Simulation summary

Q: What does r²SCAN+rVV10 give for In2Ca3As4 (Pnnm)?
A: The crystallographic density D_x is 4.70 g cm⁻³, the energy relative to the most stable decomposition products is -16 meV atom⁻¹ and the cohesive energy E_c is 3.73 eV per atom.
In experiments on In2Ca3As4 (orthorhombic), the density is 4.69 g/cm³ (calculated from X-ray cell).